DFT results

Task: estimate the HSE06 result for Sc2CuAuC (space group P4/mmm) (at 4 GPa) (remark: without LO-TO splitting).
Answer: highest phonon wavenumber at q = 0 (without LO–TO splitting) 715 cm-1

Task: estimate the r2SCAN+D3(BJ) result for Sn2Pt2S6TeSe (space group Cm).
Answer: reciprocal of the direction-averaged inverse hole effective mass 0.672 m0, highest phonon frequency at q = 0 for the cell used in the calculation 336.4 cm-1 and enthalpy of mixing ΔH_mix from the Pm end members SnPtS3Se and SnPtS3Te 1.347 meV atom⁻¹

Task: estimate the PBEsol result for Mo2Al3 (space group Fdd2).
Answer: intrinsic resistivity at 300 K 92.4 μΩ-cm

Q: What does HSE06 give for CuCd2GaSe4 (space group I-4)?
A: The calculated bandgap energy is 1.23 eV.

Q: What does r2SCAN give for MnPt2 (space group Immm) (remark: not the ground state)?
A: The D(E) averaged from about 0.2 eV below to about 0.2 eV above E_F is 0.928 states/eV per atom, the average v_F is 3.800 10⁵ m/s, the spin polarization ratio near the Fermi energy is 25.89 % and the highest spin moment of any atom is 4.078 Bohr magnetons.

Task: estimate the optB86b-vdW result for CdAl4N4Te (space group R3m).
Answer: D(E) averaged from about 0.2 eV below to about 0.2 eV above E_F 0.138 states/eV per atom

Task: estimate the r2SCAN result for CsRbCaBrI3 (space group Imm2).
Answer: mean atomic volume 47.1 Å³/atom

Task: estimate the r2SCAN result for CsVBr6 (space group C2/m) (remark: without LO-TO splitting).
Answer: highest phonon wavenumber at q = 0 (without LO–TO splitting) 228 cm-1

Task: estimate the HSE06 result for Cs2RbRhF6 (space group R-3) (+0.75% shear strain between [11-20] and [0001]).
Answer: calculated bandgap energy 4.73 eV

Q: What does PET-OMAD-S (machine-learned potential) give for Ca3ZnN2O (space group P4/mmm)?
A: The single-crystal elastic constant C44 is 42.10 GPa, the ν_VRH is 0.247, the polycrystalline longitudinal sound velocity is 6.706 km/s, the polycrystalline transverse sound velocity is 3.886 km/s and the Debye characteristic temperature from elastic data is 521.1 K.

Q: What does EAM (force field) give for W2Co6Al3Cu (space group I4mm)?
A: The incompressibility is 108 GPa.

Q: What does Stillinger-Weber (force field) give for Cd5ZnSeS3Te2 (space group Cm) (-3% biaxial strain in the (010) plane)?
A: The mean atomic volume is 26.3 Å³/atom.